First-principles data

Fe4 Hf1 Mn1 (F-43m) | r2SCAN | B_0: 136 GPa
C2/m NbAs2(10-1) on Cmcm Ca3VN3(001), fit 2 | r2SCAN+rVV10 with HSE06 band edges (remark: this method failed a lab check: a barrier's change between two metals on one substrate) | E_c − E_F at the interface: 0.759 eV | E_F − E_v at the interface: 1.15 eV
Fe(110) on TaN-ended TaN(0001) (ε-TaN structure) | r2SCAN+rVV10 | interfacial work of separation: 3.25 J/m^2 | W_ad (capped at 2γ_metal): 3.25 J/m^2 | contact angle θ: 81.7 ° | interfacial distance: 1.82 Å
film of SrMnO₃ (111) on PtF₄ (100), coincidence cell 2 | r2SCAN+rVV10 | interfacial work of separation: 2.21 J/m^2 | shortest film–substrate distance: 1.95 Å | interface dipole potential step ΔV: -5.39 eV
film of MgTe (10-10) on SrMg₂Bi₂ (10-11) | r2SCAN+rVV10 | interfacial work of separation: 0.441 J/m^2 | shortest film–substrate distance: 2.81 Å | interface dipole potential step ΔV: 1.11 eV
film of MgSiN₂ (100) on Ag₂O (110) | r2SCAN+rVV10 | interfacial work of separation: 2.01 J/m^2 | shortest film–substrate distance: 1.72 Å | interface dipole potential step ΔV: 1.18 eV
Mn6GeSi (P-6m2), (11-20) surface | r2SCAN | surface energy: 1.68 J/m^2
film of Bi₄Se₃ (0001) on SiSe₂ (100) | r2SCAN+rVV10 (remark: this method failed a lab check: work of separation) | interfacial work of separation: 0.157 J/m^2
YCuO₂ (11-20) contacted by Cd (10-10) | r2SCAN+rVV10 with HSE06 band edges (remark: this method failed a lab check: a barrier's change between two metals on one substrate) | E_c − E_F at the interface: 1.91 eV | E_F − E_v at the interface: 2.02 eV
MgAl₂O₄ (111) contacted by Pt (111), coincidence cell 3 | r2SCAN+rVV10 with HSE06 band edges (remark: this method failed a lab check: a barrier's change between two metals on one substrate) | E_c − E_F at the interface: 3.83 eV | E_F − E_v at the interface: 3.44 eV
Fe3In (Pmmn), (100) surface | r2SCAN | work function Φ: 4.56 eV
Im-3m Mo(111) on Pnma BaSi2O5(100) | r2SCAN+rVV10 | shortest film–substrate distance: 2.23 Å | interface dipole potential step ΔV: 3.17 eV
2D heterostructure GaS/MoSi₂N₄ | r2SCAN+rVV10 with HSE06 band edges | conduction band offset ΔE_c (positive if lower in MoSi₂N₄): 0.0629 eV
AgMg (110) deposited on La₂O₃ (0001) | r2SCAN+rVV10 | interfacial distance: 2.19 Å
Zn₀.₆₂₅Cd₀.₃₇₅S₀.₅₆₂₅Se₀.₄₃₇₅/In₀.₁₂₅Al₀.₈₇₅As₀.₆₈₇₅P₀.₃₁₂₅ heterojunction, pseudomorphic on GaAs(110) | HSE06 + SOC | valence band offset ΔE_v (positive if lower in In₀.₁₂₅Al₀.₈₇₅As₀.₆₈₇₅P₀.₃₁₂₅): -0.675 eV | calculated band gap E_g of Zn₀.₆₂₅Cd₀.₃₇₅S₀.₅₆₂₅Se₀.₄₃₇₅: 2.27 eV | calculated band gap E_g of In₀.₁₂₅Al₀.₈₇₅As₀.₆₈₇₅P₀.₃₁₂₅: 1.99 eV
film of YPt₃ (100) on Rh (100) | r2SCAN+rVV10 | interfacial work of separation: 4.64 J/m^2 | shortest film–substrate distance: 2.69 Å | ΔΦ (YPt₃ relative to Rh): 0.130 eV
As1 Se2 (C2) | HSE06 | calculated E_g^dir: 1.98 eV
N8 Sc5 Zr3 (R-3m) | r2SCAN | E_f: -2.13 eV per atom
Zn₂SnO₄ (001) [spinel (100)] contacted by ScGe (010) | r2SCAN+rVV10 with HSE06 band edges (remark: this method failed a lab check: a barrier's change between two metals on one substrate) | E_c − E_F at the interface: -0.309 eV | E_F − E_v at the interface: 3.12 eV
BaZrO₃ (110) on top of CuGaTe₂ (110) | r2SCAN+rVV10 with HSE06 band edges | valence band offset ΔE_v (positive if lower in CuGaTe₂): -3.47 eV | conduction band offset ΔE_c (positive if lower in CuGaTe₂): 0.0145 eV
film of Ca (110) on Zn₂SiO₄ (11-20) | r2SCAN+rVV10 | shortest film–substrate distance: 2.13 Å | interface dipole potential step ΔV: -2.07 eV
Ibam SiSe2(010) on I-42d AgAlSe2(101) | r2SCAN+rVV10 | interfacial work of separation: 0.317 J/m^2 | shortest film–substrate distance: 2.78 Å | interface dipole potential step ΔV: -0.562 eV
Sr₃GeO (100) contacted by ZrIr₃ (110) | r2SCAN+rVV10 with HSE06 band edges (remark: this method failed a lab check: a barrier's change between two metals on one substrate) | E_c − E_F at the interface: 0.469 eV | E_F − E_v at the interface: 0.188 eV
Fe(110) on TiO2(101) (anatase structure) | r2SCAN+rVV10 with HSE06 band edges | E_c − E_F at the interface: 0.142 eV
I4/mmm ZrH2(101) on I41/amd YSi2(001) | r2SCAN+rVV10 | interfacial work of separation: 1.99 J/m^2 | shortest film–substrate distance: 2.26 Å | ΔΦ (ZrH₂ relative to YSi₂): -0.575 eV
film of LaMg (100) on RbCaF₃ (100) | r2SCAN+rVV10 (remark: this method failed a lab check: work of separation) | interfacial work of separation: 0.583 J/m^2
film of Mg (0001) on ε-GaSe (0001) | r2SCAN+rVV10 (remark: this method failed a lab check: work of separation) | interfacial work of separation: 0.239 J/m^2
Sr₃BiN (110) on top of InGaAs₂ (100) [zincblende (110)] | r2SCAN+rVV10 with HSE06 band edges | valence band offset ΔE_v (positive if lower in InGaAs₂): 1.04 eV | conduction band offset ΔE_c (positive if lower in InGaAs₂): 1.21 eV
Cu3FeS4 (I-42m), (312) surface | r2SCAN | surface energy: 0.66 J/m^2
2D heterostructure PtSSe/In2Se3-tet | HSE06 with r2SCAN's spin-orbit shift | calculated band gap E_g of In₂Se₃-tet: 1.50 eV | calculated band gap E_g of PtSSe: 2.11 eV
film of As (0001) on TiSi₂ (010) [Fddd] | r2SCAN+rVV10 | interfacial work of separation: 0.865 J/m^2 | shortest film–substrate distance: 2.57 Å | ΔΦ (As relative to TiSi₂): -0.0523 eV
W (100)/monolayer WS₂ junction | r2SCAN+rVV10 | rigid work of separation: 1.93 J/m^2 | interlayer distance: 2.30 Å | contact work function: 4.21 eV | ΔE_vac on adding the sheet: 0.334 eV